[scalar-relativistic r²SCAN] isolated neutral Be–Mg atom pair, lowest electronic state found, positive if the Mg end is positive: dipole at 0.6 Å internuclear separation = 3.00 D, dipole at 0.7 Å internuclear separation = 2.77 D, dipole at 0.8 Å internuclear separation = 2.34 D, dipole at 0.9 Å internuclear separation = 1.99 D, dipole at 1 Å internuclear separation = 1.76 D, dipole at 1.1 Å internuclear separation = 1.62 D
[ωB97X-D3(BJ)] gaseous WO2(NH2NH)Cl: molecular dipole moment = 6.42 D
[PBE0-D3(BJ)] gaseous Sn(OMe)2: dipole moment μ = 1.76 D, HOMO level = -7.30 eV, calculated HOMO-LUMO energy gap = 5.33 eV, vibrational zero-point energy = 216.4 kJ/mol, S°_298 = 377 J/(mol K), harmonic wavenumber of the strongest infrared band = 1107 cm^-1
[scalar-relativistic r²SCAN] isolated neutral He–Be atom pair, lowest electronic state found, positive if the Be end is positive: dipole at 2 Å internuclear separation = -1.48 D, dipole at 2.2 Å internuclear separation = -1.03 D, dipole at 2.4 Å internuclear separation = -0.70 D, dipole at 2.6 Å internuclear separation = -0.48 D, dipole at 2.8 Å internuclear separation = -0.32 D, dipole at 3 Å internuclear separation = -0.21 D
[PBE0-D3(BJ)] gaseous Al(C2H5)2Br: permanent dipole moment = 2.19 D, HOMO energy = -7.32 eV, calculated HOMO–LUMO energy gap = 6.55 eV, E_ZPE = 342.1 kJ/mol, absolute entropy at 298 K and standard pressure = 413 J/(mol K)
[scalar-relativistic r²SCAN] isolated neutral Al–I atom pair, lowest electronic state found, positive if the I end is positive: dipole at 2 Å internuclear separation = 1.73 D, dipole at 2.2 Å internuclear separation = 0.64 D
[ωB97M-V without VV10//ωB97X-D3(BJ)] gaseous Zn(SiMe3)2, name: bis(trimethylsilyl)zinc: molecular dipole moment = 0.00 D
[scalar-relativistic r²SCAN] isolated neutral Mo–Re atom pair, lowest electronic state found, positive if the Re end is positive: dipole at 0.8 Å internuclear separation = -2.22 D, dipole at 0.9 Å internuclear separation = -1.37 D, dipole at 1 Å internuclear separation = -1.57 D, dipole at 1.1 Å internuclear separation = -1.70 D, dipole at 1.2 Å internuclear separation = -1.09 D, dipole at 1.3 Å internuclear separation = -1.02 D
[PBE0-D3(BJ)] gaseous SiMe3(SiCl3): dipole moment μ = 3.16 D, HOMO level = -7.87 eV, calculated HOMO-LUMO energy gap = 7.48 eV, vibrational zero-point energy = 308.0 kJ/mol, S°_298 = 474 J/(mol K), harmonic wavenumber of the strongest infrared band = 869 cm^-1
[PBE0-D3(BJ)] gaseous ZrF4: permanent dipole moment = 0.01 D, HOMO energy = -12.21 eV, calculated HOMO–LUMO energy gap = 10.99 eV, E_ZPE = 21.3 kJ/mol, absolute entropy at 298 K and standard pressure = 322 J/(mol K)
[ωB97M-V without VV10//ωB97X-D3(BJ)] gaseous SiEtF3, name: ethyltrifluorosilane: molecular dipole moment = 2.55 D
[PBE0-D3(BJ)] gaseous HfF4(PMe3): dipole moment μ = 6.45 D, HOMO level = -7.85 eV, calculated HOMO-LUMO energy gap = 7.33 eV, vibrational zero-point energy = 320.5 kJ/mol, S°_298 = 500 J/(mol K), harmonic wavenumber of the strongest infrared band = 616 cm^-1
[ωB97M-V without VV10//ωB97X-D3(BJ)] gaseous Ru(OAc), name: (acetato)ruthenium: molecular dipole moment = 2.25 D
[ωB97M-V without VV10//ωB97X-D3(BJ)] gaseous Se(CF3), name: (trifluoromethyl)selenium: molecular dipole moment = 1.27 D
[scalar-relativistic r²SCAN] isolated neutral Cl–Sr atom pair, lowest electronic state found, positive if the Sr end is positive: dipole at 0.5 Å internuclear separation = 1.66 D, dipole at 0.6 Å internuclear separation = 2.31 D, dipole at 0.7 Å internuclear separation = 2.05 D, dipole at 0.8 Å internuclear separation = 1.59 D, dipole at 0.9 Å internuclear separation = 1.27 D, dipole at 1 Å internuclear separation = 0.66 D
[PBE0-D3(BJ)] gaseous Ge(acnac)2, acnac: 4-methylamino-3-penten-2-onato: dipole moment μ = 1.69 D, HOMO level = -5.74 eV, calculated HOMO-LUMO energy gap = 5.01 eV, vibrational zero-point energy = 803.6 kJ/mol, S°_298 = 612 J/(mol K), harmonic wavenumber of the strongest infrared band = 1588 cm^-1